First-principles data

orthorhombic CuNaSSe$_{2}$Zr (Cmcm) by r2SCAN => V$_{zz}$(Se) 7.68 ×10²¹ V/m², η$_{Q}$(Se) 0.10, V$_{zz}$(S) 2.10 ×10²¹ V/m², η$_{Q}$(S) 0.30, unsigned quadrupole coupling constant (QCC) of S 3.53 MHz, highest nuclear quadrupole resonance frequency of sulfur 1.79 MHz